monoclinic AlAs3GaIn2Sb [Cm, no. 8]
functional: r2SCAN+SOC
energy of mixing from In2Al2SbAs3 and In2Ga2SbAs3 in the Cm structure: 10.54 meV/atom